* gas-phase elimination of an atomic chlorine anion from MgClBr⁻ to leave MgBr: ωB97M-V//ωB97X-D3(BJ) (remark: not checked against measurements) dissociation energy (T = 0 K) 2.20 eV
* gas-phase dissociation RuCp(CO)⁺ → Ru(CO) + Cp⁺: ωB97M-V//ωB97X-D3(BJ) (remark: not checked against measurements) dissociation energy (T = 0 K) 5.49 eV
* SnFBr2⁺ → SnFBr⁺ + Br (gas phase): ωB97M-V//ωB97X-D3(BJ) (remark: not checked against measurements) dissociation energy (T = 0 K) 2.62 eV
* gas-phase dissociation SiMe2(OMe)⁻ → SiMe2⁻ + OCH3: ωB97M-V//ωB97X-D3(BJ) (remark: not checked against measurements) dissociation energy (T = 0 K) 4.30 eV
* unimolecular decomposition Si(SiH3)2⁻ → SiH3 + Si(SiH3)⁻ in vacuum: ωB97M-V//ωB97X-D3(BJ) (remark: not checked against measurements) dissociation energy (T = 0 K) 3.04 eV
* CHF2CF2CHF2⁺ → H⁺ + CHF2CF2CF2 in the gas phase, parent molecule: 1,1,2,2,3,3-hexafluoropropane: ωB97M-V//ωB97X-D3(BJ) (remark: not checked against measurements) dissociation energy (T = 0 K) 6.36 eV
* OsOCl2⁺ → O⁺ + OsCl2 in the gas phase: ωB97M-V//ωB97X-D3(BJ) (remark: not checked against measurements) dissociation energy (T = 0 K) 9.91 eV
* gas-phase cleavage of Rh(CO)2⁺ into Rh(CO) and CO with charge retention on CO: ωB97M-V//ωB97X-D3(BJ) (remark: not checked against measurements; a ground state's spin is unsure) dissociation energy (T = 0 K) 7.79 eV
* gas-phase dissociation InH2(NHtBu)⁺ → InH(NHtBu) + H⁺: ωB97M-V//ωB97X-D3(BJ) (remark: not checked against measurements) dissociation energy (T = 0 K) 8.89 eV
* gas-phase dissociation InMe2Br⁺ → InMeBr + CH3⁺: ωB97M-V//ωB97X-D3(BJ) (remark: not checked against measurements) dissociation energy (T = 0 K) 3.55 eV
* the gas-phase dissociation MoOF2⁺ → MoF2 + O⁺: ωB97M-V//ωB97X-D3(BJ) (remark: not checked against measurements) dissociation energy (T = 0 K) 10.82 eV
* the gas-phase dissociation WF(NH2)⁻ → W(NH2) + F⁻: ωB97M-V//ωB97X-D3(BJ) (remark: not checked against measurements; a ground state's spin is unsure) dissociation energy (T = 0 K) 3.59 eV
* SiBrI2⁺ → Br⁺ + SiI2 in the gas phase: ωB97M-V//ωB97X-D3(BJ) (remark: not checked against measurements) dissociation energy (T = 0 K) 6.52 eV
* gas-phase dissociation SiEt2Cl2⁻ → SiEtCl2⁻ + C2H5: ωB97M-V//ωB97X-D3(BJ) (remark: not checked against measurements; the ion is at best metastable) dissociation energy (T = 0 K) 1.45 eV
* gas-phase dissociation Rh(cod)⁻ → Rh⁻ + cod, cod: 1,5-cyclooctadiene: ωB97M-V//ωB97X-D3(BJ) (remark: not checked against measurements; a ground state's spin is unsure; an atom's spin-orbit lowering may be too small) dissociation energy (T = 0 K) 1.76 eV
* the gas-phase dissociation ZrMeCl3⁻ → ZrMeCl2⁻ + Cl: ωB97M-V//ωB97X-D3(BJ) (remark: not checked against measurements; a ground state's spin is unsure) dissociation energy (T = 0 K) 5.27 eV
* gas-phase elimination of an atomic iodine anion from FeI2(CO)⁻ to leave FeI(CO): ωB97M-V//ωB97X-D3(BJ) (remark: not checked against measurements) dissociation energy (T = 0 K) 2.06 eV
* breakup of the free negative ion Si(NCO)⁻ into NCO and a singly charged silicon anion: ωB97M-V//ωB97X-D3(BJ) (remark: not checked against measurements) dissociation energy (T = 0 K) 4.58 eV
* gas-phase elimination of an atomic hydrogen anion from BH2(SiH3)⁻ to leave BH(SiH3): ωB97M-V//ωB97X-D3(BJ) (remark: not checked against measurements) dissociation energy (T = 0 K) 4.35 eV
* unimolecular decomposition SiH3(OAc)⁻ → H + SiH2(OAc)⁻ in vacuum: ωB97M-V//ωB97X-D3(BJ) (remark: not checked against measurements; the ion is at best metastable) dissociation energy (T = 0 K) 1.64 eV
* gas-phase dissociation TiF4(SMe2)⁻ → TiF3(SMe2) + F⁻: ωB97M-V//ωB97X-D3(BJ) (remark: not checked against measurements) dissociation energy (T = 0 K) 3.45 eV
* gas-phase dissociation Ta(tBu)Cl4⁻ → Ta(tBu)Cl3 + Cl⁻: ωB97M-V//ωB97X-D3(BJ) (remark: not checked against measurements) dissociation energy (T = 0 K) 2.36 eV
* the gas-phase dissociation RuBr2(CO)3⁺ → RuBr(CO)3⁺ + Br: ωB97M-V//ωB97X-D3(BJ) (remark: not checked against measurements) dissociation energy (T = 0 K) 1.51 eV
* gas-phase dissociation SiCl2(OMe2)⁺ → SiCl(OMe2)⁺ + Cl: ωB97M-V//ωB97X-D3(BJ) (remark: not checked against measurements) dissociation energy (T = 0 K) 2.46 eV